amorphous Ta2O5 with a surface OH density of 4.7 nm⁻², S atom (bonded to H and C, and to Ta of the surface) of intact adsorbed EtSH, at a coverage of 0.79/nm² by PBEsol ΔSCF on r2SCAN+rVV10 geometries (remark: not checked against measurements; one small patch, and a learned potential made the glass; the surface is metastable, as it has a lower form) → core-level S 2p3/2 binding-energy shift (relative to S bonded to H and C in gaseous EtSH) -0.73 eV
bare W(110) slab, S atom (bonded to 4 W of the surface) of reacted SOCl2 (split into S (on W), O (on W) and 2 × Cl (on W)), at a coverage of 0.88/nm² by r2SCAN ΔSCF on r2SCAN+rVV10 geometries (remark: not checked against measurements; other products may be lower) → core-level S 2p3/2 binding-energy shift (relative to S bonded to O and 2 Cl in gaseous SOCl2, after adding the adsorbate-free surface's work function) -7.55 eV, initial-state part of the S 2p3/2 shift (relative to S bonded to O and 2 Cl in gaseous SOCl2, after adding the adsorbate-free surface's work function) -3.86 eV, final-state (screening) part of the S 2p3/2 shift (relative to S bonded to O and 2 Cl in gaseous SOCl2, after adding the adsorbate-free surface's work function) -3.69 eV
pristine InP(110), S atom (in SH; bonded to H, and to In of the surface) of the adsorbed product of the step H2S → SH* + H* (H2S dissociates at a bond to H), at a coverage of 0.68/nm² by HSE06 ΔSCF on r2SCAN+rVV10 geometries (remark: not checked against measurements; the product may have lower forms) → core-level S 2p3/2 binding-energy shift (relative to S bonded to 2 H in gaseous H2S) -4.15 eV
bare Mo(110), S atom (bonded to 2 O, and to Mo of the surface) of intact adsorbed SO2, coverage 0.89 per nm² by PBEsol ΔSCF on r2SCAN+rVV10 geometries (remark: not checked against measurements; at best metastable, as a reacted form is lower) → core-level S 2p3/2 binding-energy shift (relative to S bonded to 2 O in gaseous SO2, after adding the adsorbate-free surface's work function) -5.58 eV
Cl/Si(100)-(2×1) (1 ML, one Cl per dimer atom), S atom (in F2S, which has no bond to the surface; bonded to 2 F) of reacted SF4 (split into F2S (with no bond to the surface) and 2 × F (on Si)), at a coverage of 0.85/nm² by HSE06 ΔSCF on r2SCAN+rVV10 geometries (remark: not checked against measurements; other products may be lower; less sure, as electrons probably drifted into a level that the hole pulls down) → core-level S 2p3/2 binding-energy shift (relative to S bonded to 4 F in gaseous SF4) -6.00 eV